| formula | space group | method | effective mass of electrons [m_0] |
|---|---|---|---|
| ordered Cd0.8Hg0.2S0.4Te0.4Se0.2 | Cm | r²SCAN | 0.08 |